Sc2S2Se [Immm] by SCAN (remark: doubtful: it includes the strain energy of another functional's geometry) -> E_form -2.11 eV per atom